First-principles data

r2SCAN with HSE06 band edges gives a N-for-O substitution (N<sub>O</sub>) in pseudowollastonite (CaSiO<sub>3</sub>) (#15) (Wyckoff position 8f (0.11, 0.33, 0.12), at the chemical potential limit most favorable to the defect) (remark: further charges may be stable) a defect formation energy ΔH<sub>D</sub>,q (q = 0, E<sub>F</sub> = E<sub>V</sub>) of 2.44 eV and a defect formation energy ΔH<sub>D</sub>,q (q = -1, E<sub>F</sub> = E<sub>V</sub>) of 4.69 eV.
r2SCAN with HSE06 band edges gives a Sn-for-In substitution (Sn<sub>In</sub>) in orthorhombic ordered In<sub>0.5</sub>Al<sub>0.5</sub>N (#26) (in equilibrium with the host's decomposition products) a defect formation energy ΔH<sub>D</sub>,q (q = +1, E<sub>F</sub> = E<sub>V</sub>) of -1.62 eV and a defect formation energy ΔH<sub>D</sub>,q (q = 0, E<sub>F</sub> = E<sub>V</sub>) of 0.86 eV.
r2SCAN with HSE06 band edges gives a Ge vacancy (V<sub>Ge</sub>) in monoclinic ordered Ge<sub>0.4375</sub>Si<sub>0.5625</sub> (#6) (1a position (0.63, 0, 0.63), optimal growth conditions for forming this defect) a defect formation energy ΔH<sub>D</sub>,q (q = 0, E<sub>F</sub> = E<sub>V</sub>) of 3.69 eV, a defect formation energy ΔH<sub>D</sub>,q (q = -1, E<sub>F</sub> = E<sub>V</sub>) of 3.80 eV, a defect formation energy ΔH<sub>D</sub>,q (q = -2, E<sub>F</sub> = E<sub>V</sub>) of 4.61 eV, a defect formation energy ΔH<sub>D</sub>,q (q = -3, E<sub>F</sub> = E<sub>V</sub>) of 5.67 eV and a defect formation energy ΔH<sub>D</sub>,q (q = -4, E<sub>F</sub> = E<sub>V</sub>) of 7.26 eV.
r2SCAN with HSE06 band edges gives a S interstitial (S<sub>i</sub>) in rhombohedral ordered ZnSe<sub>0.8</sub>S<sub>0.2</sub> (#160) (in the growth limit that most favours this defect) a defect formation energy ΔH<sub>D</sub>,q (q = +2, E<sub>F</sub> = E<sub>V</sub>) of 2.32 eV, a defect formation energy ΔH<sub>D</sub>,q (q = +1, E<sub>F</sub> = E<sub>V</sub>) of 2.14 eV, a defect formation energy ΔH<sub>D</sub>,q (q = 0, E<sub>F</sub> = E<sub>V</sub>) of 1.98 eV and a defect formation energy ΔH<sub>D</sub>,q (q = -2, E<sub>F</sub> = E<sub>V</sub>) of 7.04 eV.
r2SCAN with HSE06 band edges gives C on O's site in In3PO4 (P63) (site 2b at 1/3 2/3 0.19, in the growth that favours it most) (remark: further charges may be stable) a defect formation energy ΔH<sub>D</sub>,q (q = +2, E<sub>F</sub> = E<sub>V</sub>) of 3.67 eV, a defect formation energy ΔH<sub>D</sub>,q (q = +1, E<sub>F</sub> = E<sub>V</sub>) of 3.15 eV, a defect formation energy ΔH<sub>D</sub>,q (q = 0, E<sub>F</sub> = E<sub>V</sub>) of 2.85 eV, a defect formation energy ΔH<sub>D</sub>,q (q = -1, E<sub>F</sub> = E<sub>V</sub>) of 3.00 eV and a defect formation energy ΔH<sub>D</sub>,q (q = -2, E<sub>F</sub> = E<sub>V</sub>) of 3.81 eV.
r2SCAN+rVV10 with HSE06 band edges predicts that an O-for-Sb substitution (O<sub>Sb</sub>) in tetragonal ordered GaSb<sub>0.5</sub>As<sub>0.5</sub> (#122) (in the growth limit that most favours this defect) (remark: further charges may be stable) has a defect formation energy ΔH<sub>D</sub>,q (q = 0, E<sub>F</sub> = E<sub>V</sub>) of 2.95 eV, a defect formation energy ΔH<sub>D</sub>,q (q = -1, E<sub>F</sub> = E<sub>V</sub>) of 3.01 eV, a defect formation energy ΔH<sub>D</sub>,q (q = -2, E<sub>F</sub> = E<sub>V</sub>) of 4.30 eV and a defect formation energy ΔH<sub>D</sub>,q (q = -3, E<sub>F</sub> = E<sub>V</sub>) of 5.74 eV.
r2SCAN with HSE06 band edges predicts that a Co-for-Mg substitution (Co<sub>Mg</sub>) in orthorhombic Mg<sub>2</sub>GaPN<sub>4</sub> (#31) (in the growth limit that most favours this defect) has a defect formation energy ΔH<sub>D</sub>,q (q = +2, E<sub>F</sub> = E<sub>V</sub>) of 0.43 eV, a defect formation energy ΔH<sub>D</sub>,q (q = +1, E<sub>F</sub> = E<sub>V</sub>) of 0.25 eV, a defect formation energy ΔH<sub>D</sub>,q (q = 0, E<sub>F</sub> = E<sub>V</sub>) of 1.45 eV, a defect formation energy ΔH<sub>D</sub>,q (q = -1, E<sub>F</sub> = E<sub>V</sub>) of 4.99 eV and a defect formation energy ΔH<sub>D</sub>,q (q = -2, E<sub>F</sub> = E<sub>V</sub>) of 9.60 eV.
r2SCAN with HSE06 band edges gives a La-for-Hg substitution (La<sub>Hg</sub>) in tetragonal ordered Hg<sub>0.5</sub>Zn<sub>0.5</sub>S (#115) (in the growth limit that most favours this defect) a defect formation energy ΔH<sub>D</sub>,q (q = +1, E<sub>F</sub> = E<sub>V</sub>) of 0.39 eV and a defect formation energy ΔH<sub>D</sub>,q (q = 0, E<sub>F</sub> = E<sub>V</sub>) of 1.92 eV.
r2SCAN with HSE06 band edges predicts that C on O's site in LaRhO3 (Pnma) (site 4c at 0.48 0.25 0.6, in the growth that favours it most) (remark: further charges may be stable) has a defect formation energy ΔH<sub>D</sub>,q (q = +1, E<sub>F</sub> = E<sub>V</sub>) of 4.46 eV and a defect formation energy ΔH<sub>D</sub>,q (q = 0, E<sub>F</sub> = E<sub>V</sub>) of 5.70 eV.
r2SCAN with HSE06 band edges gives a F-for-O substitution (F<sub>O</sub>) in tetragonal AgZnAsO<sub>4</sub> (#82) (in equilibrium with the host's decomposition products) a defect formation energy ΔH<sub>D</sub>,q (q = +1, E<sub>F</sub> = E<sub>V</sub>) of -0.19 eV, a defect formation energy ΔH<sub>D</sub>,q (q = 0, E<sub>F</sub> = E<sub>V</sub>) of 2.13 eV and a defect formation energy ΔH<sub>D</sub>,q (q = -1, E<sub>F</sub> = E<sub>V</sub>) of 3.95 eV.
r2SCAN with HSE06 band edges predicts that the Zn interstitial (Zn<sub>i</sub>) in cubic Sc<sub>2</sub>O<sub>3</sub> (#206) (in the growth limit that most favours this defect) (remark: further charges may be stable) has a defect formation energy ΔH<sub>D</sub>,q (q = +2, E<sub>F</sub> = E<sub>V</sub>) of -3.26 eV, a defect formation energy ΔH<sub>D</sub>,q (q = +1, E<sub>F</sub> = E<sub>V</sub>) of 1.39 eV, a defect formation energy ΔH<sub>D</sub>,q (q = 0, E<sub>F</sub> = E<sub>V</sub>) of 5.51 eV, a defect formation energy ΔH<sub>D</sub>,q (q = -1, E<sub>F</sub> = E<sub>V</sub>) of 10.77 eV and a defect formation energy ΔH<sub>D</sub>,q (q = -2, E<sub>F</sub> = E<sub>V</sub>) of 15.89 eV.
r2SCAN with HSE06 band edges predicts that N on O's site in ScAlTeO6 (P-31c) (in the growth that favours it most) has a defect formation energy ΔH<sub>D</sub>,q (q = +3, E<sub>F</sub> = E<sub>V</sub>) of 0.41 eV, a defect formation energy ΔH<sub>D</sub>,q (q = +2, E<sub>F</sub> = E<sub>V</sub>) of 1.31 eV, a defect formation energy ΔH<sub>D</sub>,q (q = 0, E<sub>F</sub> = E<sub>V</sub>) of 4.20 eV and a defect formation energy ΔH<sub>D</sub>,q (q = -1, E<sub>F</sub> = E<sub>V</sub>) of 7.11 eV.
r2SCAN with HSE06 band edges gives interstitial H in Dy2OS2 (Pnma) (in the growth that favours it most) a defect formation energy ΔH<sub>D</sub>,q (q = +1, E<sub>F</sub> = E<sub>V</sub>) of -0.19 eV, a defect formation energy ΔH<sub>D</sub>,q (q = 0, E<sub>F</sub> = E<sub>V</sub>) of 2.59 eV and a defect formation energy ΔH<sub>D</sub>,q (q = -1, E<sub>F</sub> = E<sub>V</sub>) of 3.88 eV.
r2SCAN+rVV10 with HSE06 band edges predicts that a N vacancy (V<sub>N</sub>) in hexagonal Ba<sub>3</sub>Sr<sub>3</sub>Sb<sub>2</sub>N<sub>2</sub> (#194) (in the growth limit that most favours this defect) (remark: further charges may be stable) has a defect formation energy ΔH<sub>D</sub>,q (q = +3, E<sub>F</sub> = E<sub>V</sub>) of -1.50 eV, a defect formation energy ΔH<sub>D</sub>,q (q = +2, E<sub>F</sub> = E<sub>V</sub>) of -1.46 eV and a defect formation energy ΔH<sub>D</sub>,q (q = +1, E<sub>F</sub> = E<sub>V</sub>) of -0.38 eV.
r2SCAN with HSE06 band edges gives a F-for-O substitution (F<sub>O</sub>) in triclinic AgBi<sub>3</sub>O<sub>2</sub>(PO<sub>4</sub>)<sub>2</sub> (#1) (Wyckoff 1a, (x, y, z) = (0.82, 0.35, 0.01), μ<sub>i</sub> fixed by the compound's decomposition products) a defect formation energy ΔH<sub>D</sub>,q (q = +1, E<sub>F</sub> = E<sub>V</sub>) of -0.90 eV, a defect formation energy ΔH<sub>D</sub>,q (q = 0, E<sub>F</sub> = E<sub>V</sub>) of 1.82 eV and a defect formation energy ΔH<sub>D</sub>,q (q = -1, E<sub>F</sub> = E<sub>V</sub>) of 5.07 eV.
r2SCAN with HSE06 band edges predicts that a Mg-for-Ga substitution (Mg<sub>Ga</sub>) in orthorhombic InGa<sub>2</sub>N<sub>3</sub> (#36) (in equilibrium with the host's decomposition products) (remark: further charges may be stable) has a defect formation energy ΔH<sub>D</sub>,q (q = 0, E<sub>F</sub> = E<sub>V</sub>) of 1.94 eV and a defect formation energy ΔH<sub>D</sub>,q (q = -1, E<sub>F</sub> = E<sub>V</sub>) of 2.07 eV.